With r2SCAN+rVV10, we obtain for K2LiGdCl6 (space group Fm-3m) a magnetic moment on the gadolinium atom of 6.93 μB.
Calculations on ScHfInAl (space group P4mm) with r2SCAN yield a magnetic moment on the scandium atom of 0.36 μB.
Calculations on Hg2IrF6 (space group P42/mnm) with r2SCAN+rVV10 yield a magnetic moment on the iridium atom of 0.50 μB.
With r2SCAN+U+rVV10, we obtain for CsMnRuCl6 (space group P312) a magnetic moment on the manganese atom of 4.47 μB and a magnetic moment on the ruthenium atom of -0.72 μB.
With r2SCAN, we obtain for Ba2La3Cu2CmO10 (space group Amm2) a μ_Cm of 6.33 μB.
Calculations on LaAl2CmO6 (space group Imm2, orthorhombic) with r2SCAN yield a μ_Cm of 6.47 μB.
With r2SCAN+U, we obtain for SrLa3Mn3CrO12 (space group R3, rhombohedral) a magnetic moment on the chromium atom of -2.34 μB.
With r2SCAN, we obtain for Hf2ZrPd3 (space group P4/mmm, tetragonal) a magnetic moment on the zirconium atom of 0.33 μB.
Calculations on Fe2Ni3 (space group C2/m) with r2SCAN yield a magnetic moment on the iron atom of 3.03 μB.
With r2SCAN, we obtain for CoNi14Pt (space group Amm2, orthorhombic) a magnetic moment on the cobalt atom of 2.04 μB and a magnetic moment on the platinum atom of 0.36 μB.
Calculations on Pb2Eu2O7 (space group Fd-3m, cubic) with r2SCAN yield a magnetic moment on the europium atom of 6.01 μB.
Calculations on BaCu(CO3)F2 (space group P63/m, hexagonal) with r2SCAN+U yield a magnetic moment on the copper atom of 0.76 μB and a magnetic moment on the fluorine atom of 0.06 μB.
With r2SCAN+U+rVV10, we obtain for CuMn3O8 (space group R-3m, rhombohedral) a magnetic moment on the copper atom of -0.46 μB and a magnetic moment on the manganese atom of 2.67 μB.
Calculations on FePd2 (space group I4/mmm, tetragonal) with r2SCAN yield a magnetic moment on the iron atom of 3.35 μB and a magnetic moment on the palladium atom of 0.33 μB.
Calculations on Ti2CuAl (space group P4/mmm, tetragonal) with r2SCAN yield a magnetic moment on the titanium atom of 0.69 μB and a magnetic moment on the copper atom of 0.05 μB.
Calculations on Li5MnI8 (space group Cmmm, orthorhombic) with r2SCAN+U+rVV10 yield a magnetic moment on the manganese atom of 4.36 μB.
Calculations on KPu2S3 (space group P63/mmc, hexagonal) with r2SCAN+rVV10 yield a magnetic moment on the plutonium atom of 4.91 μB.
Calculations on Nb2FeB2 (space group Immm, orthorhombic) with r2SCAN yield a magnetic moment on the iron atom of 2.09 μB.
Calculations on C18H26N2O20Yb2 (space group P-1) with r2SCAN+rVV10 yield a magnetic moment on the ytterbium atom of 0.95 μB.
Calculations on Gd2Cu(SO4)2(TeO3)2 (space group P-1) with r2SCAN+U yield a magnetic moment on the gadolinium atom of 6.87 μB and a magnetic moment on the copper atom of 0.72 μB.
Calculations on K3Na3NiF8 (space group R-3m, rhombohedral) with r2SCAN+U yield a magnetic moment on the nickel atom of 1.75 μB.
With r2SCAN, we obtain for AgRhF5 (space group C2/c, monoclinic) a magnetic moment on the silver atom of 0.13 μB and a magnetic moment on the rhodium atom of 0.47 μB.
With r2SCAN+U, we obtain for Mg30NiMnO32 (space group P4/mmm, tetragonal) a magnetic moment on the nickel atom of -1.69 μB and a magnetic moment on the manganese atom of 4.20 μB.
Calculations on La2NiRh4P3 (space group P-4m2, tetragonal) with r2SCAN yield a magnetic moment on the nickel atom of 0.61 μB.